reaction Ru(PhEt)(chd)* → Ru(chd)* + PhEt* on Ru(0001), PhEt: ethylbenzene, chd: 1,3-cyclohexadiene by harmonic transition-state theory on r²SCAN+rVV10//rev-vdW-DF2 (remark: the same calculation in rev-vdW-DF2 missed its lab check on barriers; the path may rise further; only an estimate, as no saddle converged) → decadic logarithm of the forward rate coefficient in s⁻¹ at 200 °C -0.6, decadic logarithm of the forward rate coefficient in s⁻¹ at 300 °C 1.9, decadic logarithm of the forward rate coefficient in s⁻¹ at 400 °C 3.7, log10 of the reverse rate constant in s⁻¹ at 300 °C, per site at unit coverages -21.9, base-10 logarithm of the reactive sticking coefficient at 300 °C 0.0
reaction Rh(C2H4)2(Cp)* → Rh(C2H4)2* + (Cp)* on Rh(111) precovered with 12.7 H per nm², 1.57 nm² of surface per periodic cell by harmonic transition-state theory on optB88-vdW//rev-vdW-DF2 (remark: the same calculation in rev-vdW-DF2 missed its lab check on clean surfaces' barriers; DFT didn't follow the whole path; the saddle is mainly another motion than the bond's breaking; may be too fast, as any rise to the separated fragments isn't counted) → decadic logarithm of the forward rate coefficient in s⁻¹ at 200 °C 7.8, decadic logarithm of the forward rate coefficient in s⁻¹ at 300 °C 8.6, decadic logarithm of the forward rate coefficient in s⁻¹ at 400 °C 9.2
dissociation of adsorbed HCO into adsorbed CH and O on Mo(110) by harmonic transition-state theory on r²SCAN+rVV10//rev-vdW-DF2 (remark: the same calculation in rev-vdW-DF2 missed its lab check on barriers) → decadic logarithm of the forward rate coefficient in s⁻¹ at 200 °C 10.4, decadic logarithm of the forward rate coefficient in s⁻¹ at 300 °C 10.9, decadic logarithm of the forward rate coefficient in s⁻¹ at 400 °C 11.3, log10 of the reverse rate constant in s⁻¹ at 300 °C, per site at unit coverages -7.1